Computed values

TaW3S2Se6 [Pm] was studied in PBE+D3(BJ), where its ΔHf equals -0.70 eV per atom.
Within PBEsol, ordered Si2.5Ge0.5C2 [Imm2] is found to have a ΔHf of -0.01 eV per atom.